{"formula": "Pd₂Al₅", "sg": "I4/mmm", "xc": "PBEsol", "net magnetic moment [μB per atom]": 0.00}